Simulation summary

r2SCAN run on CuPd2F6 (P-1) finished: magnetization M = 0.0 Bohr magnetons per atom
r2SCAN run on Sr4ScO5 (P-3m1) finished: magnetization M = 0.0 Bohr magnetons per atom
r2SCANh run on magnesium thioaluminate (MgAl2S4) (R-3m) finished: magnetization M = 0.0 Bohr magnetons per atom
r2SCAN run on VW2 (P-3m1) finished: magnetization M = 0.0 Bohr magnetons per atom